Simulation summary

Q: What does r2SCAN+D3(BJ)-ATM give for FrOsF6 (space group R-3m) (+1% biaxial strain in the (10-10) plane)?
A: The net spin moment is 0.38 μB/atom.

Q: What does r²SCAN give for TaVGe (space group P-62m)?
A: The net spin moment is 0.42 μB/atom.

Q: What does r²SCAN give for CuPt2Co (space group Pmmm)?
A: The net spin moment is 0.68 μB/atom.

Task: estimate the PBEsol result for PtCoRuW (space group Pmmm) (lattice fixed to that of WRuCoNi).
Answer: net spin moment 0.00 μB/atom

Q: What does AM05 give for CdTiMg2 (space group P4/mmm) (remark: not the ground state)?
A: The net spin moment is 0.00 μB/atom.

Task: estimate the LDA result for diiron silicide (space group P-3m1).
Answer: net spin moment 0.63 μB/atom

Q: What does HISS give for Pd2Cu2Co (space group P3m1) (pressure: 16 GPa)?
A: The net spin moment is 0.43 μB/atom.

Task: estimate the r²SCAN result for SrMn2P2 (space group P-3m1) (remark: doubtful: it relaxed to a cell whose proportions differ from the given one's by over 8%).
Answer: net spin moment 1.96 μB/atom